Computed values

compound & space group & case & functional & remark & result \\
\hline
clean Ru(0001) surface & - & C atom (bonded to 2 C and 2 Co) of intact adsorbed dicobalt hexacarbonyl tert-butylacetylene, adsorbate coverage of 0.63 per nm² & r²SCAN ΔSCF on r²SCAN+rVV10 geometries & not checked against measurements; partly dissociated, with a bond stretched by over 18% & core-level C 1s binding-energy shift (relative to C bonded to 2 C and 2 Co in gaseous CCTBA, after adding the adsorbate-free surface's work function) -2.06 eV; initial-state part of the C 1s shift (relative to C bonded to 2 C and 2 Co in gaseous CCTBA, after adding the adsorbate-free surface's work function) 0.35 eV; final-state (screening) part of the C 1s shift (relative to C bonded to 2 C and 2 Co in gaseous CCTBA, after adding the adsorbate-free surface's work function) -2.41 eV \\
a single Au adatom on Ir(100) & - & - & PBEsol & the same calculation in r2SCAN+rVV10 missed its lab check on metal adatoms & E_b of the adatom relative to the free atom (negative = bound) -4.067 eV \\
intermediate in the aqueous cleavage of the Ge-Ge bond of GeH(GeH3)2-GeH3 (a cluster model of germanium) by HF with H3O⁺ & - & 3 further explicit waters, etchant at 1 mol/L, its parts already together, dissociative path; at this point: with the bond broken and nothing in its place & ωB97M-V/SMD//B3LYP-D4 & - & Ge-Ge WBO (bond to leaving group) 0.19; IAO charge on the central Ge atom 0.36 e; q_IAO(leaving Ge) 0.64 e \\
Cl/Au(100) with 0.7 Cl atoms nm⁻² adsorbed on the originally clean surface & - & 1.34 nm² surface cell & r²SCAN+rVV10 & this method missed its lab check on level shifts & electronic work function 5.35 eV; change in work function from the unmodified surface 0.23 eV \\
gas-phase dissociative ionization e⁻ + YCp2(SH) → YCp2⁺ + SH + 2 e⁻ & - & - & ωB97M-V//ωB97X-D3(BJ) & not checked against measurements & 0 K thermochemical threshold energy 9.01 eV \\
SiH3(NiPr2) adsorbed on bare GaAs(110) & - & coverage 0.74 per nm², intact & r²SCAN+rVV10 & this method missed its lab check & adsorption energy E_ads (negative = exothermic) -0.83 eV \\
ferroelectric orthorhombic HfO2 & - & pair made of C replacing O and an O monovacancy (C_{O}–V_{O}), charge +1, spin 1/2, on the O site with 4 Hf at a mean 2.18 Å and the O site with 4 Hf at a mean 2.18 Å, about C1 symmetry, nucleus: O with 3 Hf at 2.03 to 2.13 Å, 2.78 Å from the atom with the most spin & r²SCAN on HSE06 geometries & this charge is never the stable one; the electron may be partly the host's own & electric quadrupole interaction constant eQV_zz/h of O-17 1.44 MHz; N↑ − N↓ in the atom's Voronoi cell 0.045 electrons \\
beta-Si3N4 & P63/m & C on Si's site next to Hf on Si's site, net spin 0 μB at charge 0 and 1 μB at charge -1 & DD-r²SCAN & - & (-1/0) CTL above the VBM 3.94 eV; (-1/0) CTL below the CBM 3.01 eV \\
the reaction HCOOH* → COOH* + H* on Mo(110) precovered with 2.7 N(CH3)2 per nm² & - & 1.12 nm² cell & harmonic transition-state theory on RPBE//rev-vdW-DF2 & any barrier to entering the layer is left out & log10 of the reactive uptake coefficient at 300 °C, excluding site blocking by the layer -1.7 \\
(100) germanium with a 2×1 dimer reconstruction and every dimer atom singly H-terminated & - & etch step (*Ge)2(*GeH)Ge(OH) + H2O(g) + H2O(g) → (*Ge)(*GeH)Ge(OH)2 + *GeH + H2O(g) (H2O breaking the Ge-Ge back bond, with a second H2O as the proton's relay), 1.28 nm² surface cell & HSE06-D3(BJ)//r²SCAN+rVV10 & r2SCAN+rVV10 missed its lab check on barriers & E_a (from the adsorbed state) 2.10 eV; transition-state energy relative to the separated reactants 1.17 eV; E_a,rev (from adsorbed products) 1.07 eV \\
the reaction MoF5* → MoF4* + F* on Si-terminated Mo3Si(110) precovered with 17.7 Mo per nm² & - & 1.35 nm² cell & harmonic transition-state theory on optB88-vdW//rev-vdW-DF2 & the same calculation in rev-vdW-DF2 missed its lab check on clean surfaces' barriers; may be too fast, as any rise to the separated fragments isn't counted; further bonds break past the saddle & reactive sticking coefficient at 300 °C (log10) 0.0 \\
Ge at the Cu(111)/TiN(111) coincidence interface with Ti-terminated TiN & - & most open Cu site, solute density 1/0.66 nm⁻², coincidence cell 4:3, twist 30°, ε(TiN) = -2.4%, -2.4% & r2SCAN & not checked against measurements; an idealized interface, with no sites tried inside the TiN & impurity segregation energy with respect to the substitutional position in bulk Cu (negative = attractive) -0.39 eV \\
gaseous IrI(CO) & - & name: carbonyliodoiridium & binary-encounter-Bethe (BEB) theory on Hartree-Fock orbitals with an ωB97M-V threshold & not checked against measurements; a ground state's spin is unsure & Maxwellian electron-impact ionization rate coefficient at T_e = 2 eV 7.2e-16 m³/s; Maxwellian electron-impact ionization rate coefficient at T_e = 3 eV 4.7e-15 m³/s \\
interstitial H atom at the NiAl(110) / N-terminated wz-AlN(000-1) coincidence heterointerface & - & one solute atom per 0.93 nm², with AlN strained 3.7% and -2.7% to fit a 8:11 surface-cell match at 12.4° rotation & r2SCAN & this method missed its lab check; an idealized interface, with no sites tried inside the AlN; the conductor would break within itself first; includes a transfer of charge that parted faces wouldn't have & change in Griffith work of interfacial separation per solute atom (Rice-Wang, negative if embrittling), solute on the AlN fracture surface -2.35 eV; change in work of separation per unit area, solute on the AlN fracture surface -0.41 J m-2 \\
single ZrOI2 sheet adopting the NbOI2 crystal structure & - & paraelectric reference structure, own optimized lattice constants & PBEsol & not checked against measurements; it has no polar well & ΔE relative to the polar phase 0.0 meV per 8-atom cell \\
HF-induced cleavage of the In-O bond in the In(OH)2(H2O)-OSn(OH)3 cluster model of an In, Ga, Zn or Sn oxide (e.g. IGZO or ITO), in aqueous solution & - & 3 additional explicit H₂O, etchant at 1 mol L⁻¹, path starting with binding of the new group at the metal center & ωB97M-V/SMD//B3LYP-D4 & this method missed its lab check; includes the metal's uptake of water; the metal may hold too few waters; forms with a further bridge, which can be much lower, were left out & relative electronic energy of TS1 (In–F formation and 2 H transfers, separated reactants taken as zero) -141.3 kJ mol⁻¹ \\
N diffusion along the Σ5(310)[001] STGB in fcc Rh & - & - & r2SCAN & this method missed its lab check & activation energy for diffusion along [001] (including any defect formation energy) 0.55 eV; activation energy for diffusion along [1-30] (including any defect formation energy) 0.96 eV; minimum activation energy over directions, referenced to bulk diffusion -0.68 eV; difference between grain-boundary and bulk activation energies plus segregation energy (lowest-barrier direction) -2.02 eV \\
clean Si(100) (p(2×2), buckled dimers) & - & one impact of a neutral 50 eV Ar atom, incident at 55° from the normal, on a line that passes 1.52 Å from Si 0.7 Å below the top and 1.34 Å from Si 1.4 Å below the top, slab at 0 K, at the moment of the greatest force on the projectile & r²SCAN+rVV10 on r²SCAN geometries & not checked against measurements; one trajectory, not a mean & potential energy change ΔE_pot from the resting slab and far-off projectile 22.12 eV \\
rutile GeO2 & P42/mnm & As on Ge's site, charge 0, spin 1/2, about D2h symmetry, nucleus: O with 2 Ge at 1.87 to 1.91 Å and 1 As at 1.93 Å, 1.93 Å from the atom with the most spin, mean of 4 alike & HSE06 & this charge is never the stable one & net p-electron spin within the atom's projector augmented-wave sphere 0.076 electrons \\
monoclinic ZrO2 & P21/c & F on O's site next to Y on Zr's site, charge -1, spin 1/2, on the O site with 3 Zr at a mean 2.09 Å, about C1 symmetry, nucleus: Zr with 7 O at 2.08 to 2.26 Å, 3.24 Å from the atom with the most spin & r²SCAN on HSE06 geometries & hardly checked against measurements for such a metal; the orbital term is left out, and may be large; the isotropic part lacks core polarization; in a test radical the isotropic part was over 25% off the all-electron value & ⁹¹Zr dipolar hyperfine term T (A∥ = a_iso + 2T) -5.99 MHz \\
o-phase Hf0.5Zr0.5O2(100) on an amorphous SiO2 layer & - & Hf atom (bonded to 5 O at 1.94 to 2.16 Å; 2.3 Å from the defect's centre; 1.1 Å into the orthorhombic Hf0.5Zr0.5O2 from the interface) at an O vacancy (charge 0; 0.6 Å into the amorphous SiO2 from the interface) in a stack & r²SCAN ΔSCF on HSE06 geometries & atoms' shifts narrowly missed their lab check; one small model of the interface; the alloy is an ordered stand-in; includes a wider rearrangement of the stack; the frozen core made Hf's shifts 21% too large in test molecules & change in the same atom's Hf 4f binding energy on introducing the defect -0.48 eV \\
GaP & - & pair made of Cd replacing Ga and a P monovacancy (Cd_{Ga}–V_{P}), defect charge of 0 & r2SCAN & - & Bader partial charge q on one phosphorus atom lying 4.5 Å from the defect center -0.79 e \\
amorphous indium gallium oxide with an atomic In:Ga ratio of 2:1 & - & O atom (bonded to 3 In and 1 Ga; to 2 In and 1 Ga without the defect; 3.01 Å from the defect) at interstitial H (charge +1; as a hydroxyl; nearest metals Ga at 2.5 Å, In at 2.7 Å, In at 2.8 Å, Ga at 3.1 Å and In at 3.1 Å) & LAK on r²SCAN geometries & such values missed their lab check; a learned potential made the glass; includes a lasting rearrangement of the glass & C_Q (e²qQ/h) of ¹⁷O 2.60 MHz \\
cubic ZnS & - & pair made of Al replacing Zn and a Zn monovacancy (Al_{Zn}–V_{Zn}), charge -1, Cs symmetry, local vibrational mode: the 3rd highest of 5 found about its light atoms & r2SCAN & the defect has a further local mode, which wasn't calculated & KE(defect Al)/KE(mode) 0.56; fractional contribution to the kinetic energy of the mode from one sulfur atom located 2.30 Å from the defect aluminum 0.24; proportion of the vibrational mode's kinetic energy carried by an S neighbour 2.29 Å away from the Al of the defect (greater share of 2 such neighbours) 0.09; fractional contribution to the mode's kinetic energy from the smaller contributor of 2 sulfur atoms 2.29 Å from the defect's aluminum 0.06; tilt of the defect Al atom's oscillation direction away from ⟨111⟩ 22 ° \\
Sc,P-codoped polar orthorhombic HfO2 (Pca2₁) with 3.12% Sc and 3.12% P on the cation sites & - & stress-free, one Hf30ScPO64 SQS, monodomain, 1 = long axis, 3 = polarization direction with fluorite as the nonpolar reference & r2SCAN & not checked against measurements & elastic stiffness constant C11 338 GPa; elastic stiffness constant C22 379 GPa; elastic stiffness constant C33 378 GPa; elastic stiffness constant C23 132 GPa; elastic stiffness constant C13 104 GPa; elastic stiffness constant C12 128 GPa \\
intermediate in H3O⁺-mediated acid hydrolysis of the Ge-O bond of Ge(SiH3)3-OH, a SiGe cluster model, in aqueous solution & - & 3 further explicit waters, etchant at 1 mol/L, associative path; at this point: adduct & B3LYP-D4/C-PCM & a structure keeps a stray imaginary mode & Ge–O_LG distance (LG: leaving group) 2.492 Å \\
hydroxylated alpha-Al2O3 (0001) carrying 15.3 × 10¹⁴ bridging OH/cm² & - & band of the bend of CH bonded to two C (the 9th highest in wavenumber of 9 such; one mode per cell) at the reacting site after the step O-H* + SiPh(OMe)3 → O-SiPh(OMe)2* + MeOH, cell area 1.4 nm² & r²SCAN+rVV10 & such values missed their lab check in r2SCAN+rVV10; the product may have lower forms & vibrational frequency in the harmonic approximation 717 cm^-1; harmonic frequency ω of the deuterated analog (D for H) 549 cm^-1 \\
CNH* → NH* + C* on Al-terminated NiAl(100) & - & - & harmonic transition-state theory on rev-vdW-DF2 & this method missed its lab check on barriers & base-10 logarithm of the forward reaction rate constant in s⁻¹ at 200 °C 2.6; base-10 logarithm of the forward reaction rate constant in s⁻¹ at 300 °C 4.4; base-10 logarithm of the forward reaction rate constant in s⁻¹ at 400 °C 5.8; log10 k_b (s⁻¹ per site, unit coverages) at 300 °C -2.9 \\
amorphous indium gallium oxide with an atomic In:Ga ratio of 1:2 & - & O atom (bonded to 1 In and 2 Ga; 2.34 Å from the defect) at an O vacancy holding two H (charge +2; as one H on metal and a hydroxyl; the missing O was bonded to 1 In and 2 Ga; nearest metals Ga at 1.9 Å, In at 2.2 Å, Ga at 2.5 Å, Ga at 2.8 Å and Ga at 3.6 Å) & HSE06 on r²SCAN geometries & such values missed their lab check; a learned potential made the glass & C_Q (e²qQ/h) of ¹⁷O 5.84 MHz \\
product complex for the gas-phase abstraction reaction WF6 + GeH3 → WF5 + GeH3F & - & spin multiplicity 2 & ωB97X-D3(BJ) & - & W-F bond length (bond that breaks during the reaction) 2.16 Å; W-F MBO (bond broken on reaction) 0.31; d(Ge–F) for the bond formed by the reaction 1.83 Å; Mayer bond order (MBO) of the Ge–F bond created during the reaction 0.63 \\
ZrO2 + 3.12 at.% Ga + 3.12 at.% V (cation basis), orthorhombic Pbca, antipolar & - & unstressed, disorder represented by a single Zr30GaVO64 quasirandom cell & r2SCAN & not checked against measurements & pseudocubic short-axis length 5.031 Å; median of the three pseudocubic lattice parameters 5.085 Å; length of the longest pseudocubic cell edge 5.246 Å \\
3C-SiC & F-43m, cubic & W replacing Si (W_{Si}), 3C polytype, charge +1, spin 1/2, about D2d symmetry, nucleus: Si with 4 C at 1.87 to 1.90 Å, 3.13 Å from the atom with the most spin, mean of 8 alike & PBEsol on HSE06 geometries & not a gapped ground state in this method & N↑ − N↓ in the atom's Voronoi cell 0.017 electrons \\